Computed values

Q: What does BEEF-vdW on rev-vdW-DF2 geometries give for an ordered monolayer of the thiol C18H38S (R-SH → RS* + H*, R = octadecyl, H* on a surface anion) on bare (10-10) surface of GaN (4.06 molecules per nm², 2 per cell) (remark: this kind of calculation missed its lab check; such changes were mostly too negative)?
A: The vacuum level shift ΔE_vac on coating, excluding band bending is -0.75 eV.

Task: estimate the r2SCAN result for an O atom (bonded to 4 Zn; 3.42 Å from the defect) at an O vacancy holding one H (charge +1; as H on metal; the missing O was bonded to 1 In and 3 Zn; nearest metals Zn at 1.9 Å, In at 2.1 Å, Zn at 2.3 Å, Zn at 2.8 Å and Zn at 3.2 Å) in amorphous oxide of In and Zn in the atomic ratio 1:3 (remark: such values missed their lab check; a learned potential made the glass).
Answer: ¹⁷O quadrupolar coupling constant C_Q 3.48 MHz and asymmetry parameter of the nuclear quadrupole interaction 0.84

Q: What does optB88-vdW//rev-vdW-DF2 give for the elementary reaction Ti(CH3C(CH2)CH3)I3* → TiI3* + CH3C(CH2)CH3* on the Al termination of Al3Ti(110) (remark: the same calculation in rev-vdW-DF2 missed its lab check; the saddle has no imaginary mode on a rigid slab)?
A: The E_TS − E_IS, with the adsorbed reactant as initial state is 0.23 eV.

Q: What does HSE06-D3(BJ)//r2SCAN+rVV10 give for the reaction O-H* + SiPh(OMe)3 → O-SiPh(OMe)2* + MeOH (first ligand exchange) on amorphous SiO2 surface with an OH density of 4.1 nm⁻² (1.45 nm² cell) (remark: not checked against measurements; one patch of a glass that a learned potential made)?
A: The adsorption energy before reaction (negative if bound) is -1.64 eV, the overall reaction energy, from separated reactants to separated products is -1.12 eV, the reaction energy at the most stable site found, from separated reactants to separated products is -1.21 eV, the reaction energy ΔE, separated reactants → adsorbed products (before desorption) is -1.48 eV and the desorption energy of the volatile product is 0.37 eV.